DFT results

We ran r²SCAN on zinc-blende beryllium selenide [F-43m, cubic] and found that its largest Pockels coefficient is 0.38 pm/V, its largest n3r is 5.02 pm/V and its largest n3r over the permittivity along the field is 0.67 pm/V.